formula  functional  E(S=0) − E(S=1) [eV]
3C-SiC:ClV⁺ with strain (%) = (+0.5, −0.5, +0.5)  r2SCAN with broken-symmetry determinants  0.17
NV⁻ center in diamond under (+1, +1, +1)% strain  r2SCAN energies of spin-polarised determinants  0.28